DFT results

* Cs4F2ICl (space group P4/m): mBJ electron band mass 0.57 m_e
* W2S3Se (space group P2/m), free-standing 2D crystal, 1 monolayer: PBE+D3(BJ) (remark: doubtful) electron band mass 0.42 m_e
* HfZrGe2O8 (space group I-4m2): MS2 electron band mass 0.48 m_e
* Cd3Se2S (space group Cmc21): GGA-PBEsol electron band mass 0.07 m_e